Computed values

According to vdW-DF2, the (010) surface plane of CaAgGe2 (P2_1/m, no. 11) (4.2 Å film) has a work function Φ of 4.3 eV.